DFT results

Formula	Symmetry	Case	Functional	Remark	Result
BeO	P42/mnm	-1.2% biaxial strain in the (001) plane	r2SCAN+rVV10	-	energy difference ΔE with respect to the unstrained lattice 3.037 meV/atom; ⟨σ_∥⟩ (tension positive) -5.243 GPa
Hg1 Mg4 S2 Se3	#160	+3.6% shear strain between [11-20] and [0001]	PET-MAD-S 1.6+D3(BJ) (machine-learned potential)	-	energy difference ΔE with respect to the unstrained lattice 1.795 meV/atom; shearing stress 0.601 GPa
HfSiO4 (hafnium orthosilicate)	#141	-	PBE0	-	computed E_g^dir 8.550 eV
Ca1 La2 Ni2	#10	-	DFT (r2SCAN)	-	a-axis lattice constant 4.180 Å; unit cell dimension b 3.842 Å; c 8.570 Å; ρ 5.413 g/cm3; average nearest-neighbor distance ⟨d_NN⟩ 2.899 Å; avg. distance from Ni to its 9 NNs 2.928 Å
In3 Ni3 Pd2	#189	-	DFT (r2SCAN)	-	N(E) within ~0.2 eV of E_F 0.464 states/eV per atom
Cu2SnSiO6	Pmm2	-	HSEsol	not the ground state	largest local magnetic moment (spin contribution) 0.764 μB
Ir1 Sr2 Zn1	#38	-	PET-MAD-S 1.6 (machine-learned potential)	-	VRH shear modulus G 23.02 GPa; E_VRH 56.15 GPa; Poisson's ratio (Voigt–Reuss–Hill average) 0.220; aggregate compressional wave velocity V_P 3.152 km/s; speed of sound (shear waves, polycrystal) 1.889 km/s; Debye temperature derived from elastic moduli 205.3 K
Mo1 Nb2 Ti1	#216	-	DFT (PBEsol)	-	computed energy band gap 0.00 eV
As1 Ga1 In1 P1	#156	+1.6% biaxial strain in the (10-10) plane	DFT (r2SCAN)	-	computed E_g^dir 0.211 eV
Os1 P4 Si4	#1	-	HISS	-	computed energy band gap 2.44 eV
NiCuGa	Amm2	-	HSE12s	doubtful: the k-mesh, or the interpolation on it, may be too coarse	N(E) within ~0.2 eV of E_F 0.315 states/eV per atom
Ni2 P2 Zr1	#139	-0.5% biaxial strain in the (100) plane	CHGNet 0.3.0 (machine-learned potential)	-	energy difference ΔE with respect to the unstrained lattice 0.333 meV/atom; ⟨σ_∥⟩ (tension positive) -0.768 GPa
Hf1 Pt4 Ta1	#65	-	hybrid DFT (HSE06)	-	N(E) within ~0.4 eV of E_F 0.268 states/eV per atom; frequency of the highest optical mode at Γ in the computed cell 177.3 cm^-1
Ca1 Cu1 Sn1 Zn2	#42	-	N12	doubtful: it relaxed to a cell whose proportions differ from the given one's by over 8%	N(E) within ~0.4 eV of E_F 0.403 states/eV per atom
chalcopyrite cadmium tin diphosphide	-	-	hybrid DFT (HSE06)	-	volume 25.5 Å3/atom
Hf1 O3 Sn1	#160	-	DFT (PBEsol)	without LO-TO splitting	ω_max(Γ) 595 cm^-1